First-principles data

A (001) film of In2NiCa (approximately 8 Å thick, with Sn on the outermost In sites) was studied in AM05, where its workfunction equals 3.9 eV.